Calculated properties

DFT-HSE06 gives BaCo₂F₆ (P-31m) (ε = +2.4% along [11-20], all other strain components zero) a lowest zone-center optical phonon frequency (negative if imaginary) of 85.85 1/cm.

When unstrained CdS (P63mc) is measured, the thermal conductivity is 20 W/(m K) (300 K, approximate). When unstrained CdS (greenockite, P63mc) is measured, the thermal conductivity is 14 W/(m K) (in the basal plane) and the thermal conductivity is 16 W/(m K) (along c). DFT-r2SCAN predicts that hexagonal cadmium sulfide (-1% axial strain in the [11-20] direction) has a lowest zone-center optical phonon frequency (negative if imaginary) of 41.20 1/cm, an isotropic average of the lattice thermal conductivity tensor at 300 K of 14.06 W/m·K, a phonon thermal conductivity perpendicular to the c-axis at 300 K of 13.87 W/m·K, a κ_L along the c axis at 300 K of 14.45 W/m·K and an isotopically pure lattice thermal conductivity κ_pure at 300 K, averaged over x, y and z of 14.80 W/m·K.

DFT-HSE06 predicts that NiB₄ (R-3m) (-2% (0001) biaxial strain) has a lowest zone-center optical phonon frequency (negative if imaginary) of 293.1 1/cm.

rev-vdW-DF2 gives Ag2SnSe3 (Imm2) a lowest zone-center optical phonon frequency (negative if imaginary) of 29.66 1/cm.

SevenNet-0 (machine-learned potential) gives Pb2AlNbO6 (Fm-3m) a lowest zone-center optical phonon frequency (negative if imaginary) of -55.92 1/cm.

DFT-r2SCAN gives MoFe₃Si₂ (P4/mmm) a lowest zone-center optical phonon frequency (negative if imaginary) of 148.1 1/cm.

DFT-PBEsol predicts that Ti2Cu (I4/mmm) has a lowest zone-center optical phonon frequency (negative if imaginary) of 170.0 1/cm, a phonon-limited basal-plane resistivity at 300 K of 25.98 μΩ·cm, a phonon-limited resistivity along the c axis at 300 K of 23.70 μΩ·cm, a λ of 0.302 and an electron mean free path at 300 K of 6.794 nm.

DFT-PBEsol gives Sc₂InN (R-3m) a lowest zone-center optical phonon frequency (negative if imaginary) of 96.90 1/cm, a phonon-limited basal-plane resistivity at 300 K of 13.45 μΩ·cm, a phonon-limited resistivity along the c axis at 300 K of 44.89 μΩ·cm, a λ of 0.287 and an electron mean free path at 300 K of 7.650 nm.

DFT (LDA) predicts that CaZn2PI3 (Pm) has a lowest zone-center optical phonon frequency (negative if imaginary) of 25.05 1/cm.

DFT-r2SCAN gives Nb₄Rh₄Ga₂BiSb (I-4) a lowest zone-center optical phonon frequency (negative if imaginary) of 94.32 1/cm.

DFT (LDA) gives TlAl3P4 (P3m1) a lowest zone-center optical phonon frequency (negative if imaginary) of 46.22 1/cm.

DFT-PBEsol predicts that silver gallium telluride (AgGaTe₂) (R3m) has a lowest zone-center optical phonon frequency (negative if imaginary) of 30.35 1/cm.

DFT-r2SCAN predicts that HfScInAl (I4/mmm) has a lowest zone-center optical phonon frequency (negative if imaginary) of 99.97 1/cm.

DFT (LDA) predicts that ordered InAs₀.₂₅Sb₀.₇₅ (Pmm2) (+2% (001) biaxial strain) (remark: doubtful: differences from other cells or methods may come from unequal k-meshes, smearings or other settings) has a lowest zone-center optical phonon frequency (negative if imaginary) of 38.68 1/cm.

DFT-HSE06 predicts that NbZn₂ (P6/mmm) has a lowest zone-center optical phonon frequency (negative if imaginary) of 98.71 1/cm.

PET-MAD-S 1.6+D3(BJ) (machine-learned potential) gives InGaPoSe2 (Cc) a lowest zone-center optical phonon frequency (negative if imaginary) of 28.31 1/cm.